{"compound": "V2Rh3Cu", "space_group": "Cmmm", "method": "r²SCAN", "ρλ figure of merit along the worst transport axis [×10⁻¹⁶ Ω m²]": 21.4}